First-principles data

niobium diselenide (NbSe$_2$) (P6$_3$/mmc), neutral vacant selenium site, simulation box of 24 atoms; PBE (remark: doubtful); DOS within ~0.4 eV of E$_F$ 0.569 states/eV per atom
HfZr3CN3 (Amm2), neutral N interstitial, 32-atom cell; PBE; DOS within ~0.4 eV of E$_F$ 0.254 states/eV per atom
Ga$_3$AsSb$_2$ (P3m1), magnesium atom occupying a gallium lattice site (next to 3 As and 1 Sb), site fraction 1/12; LDA; DOS within ~0.4 eV of E$_F$ 0.142 states/eV per atom
Zr2As3P (Pm), Hf substituting for Zr (site 4 of 4), 6.25% Hf; PBEsol; DOS within ~0.4 eV of E$_F$ 0.192 states/eV per atom
omega-tungsten diboride, tantalum atom occupying a tungsten lattice site, dopant: Ta, 25%; PBEsol; DOS within ~0.4 eV of E$_F$ 0.262 states/eV per atom
copper indium diselenide (CuInSe$_2$) (R3m), cadmium atom occupying an indium lattice site, site fraction 1/7; PBEsol; DOS within ~0.4 eV of E$_F$ 0.144 states/eV per atom
ordered Hf$_{0.5}$Ti$_{0.5}$Te$_2$ (P$\bar{3}$m1), neutral vacant tellurium site (next to 3 Hf), simulation box of 24 atoms; LDA; DOS within ~0.4 eV of E$_F$ 0.538 states/eV per atom
TiPdSi$_2$ (P2$_1$/m), tin atom occupying a silicon lattice site (9-fold site), dopant: Sn, 25%; PBEsol; DOS within ~0.4 eV of E$_F$ 0.536 states/eV per atom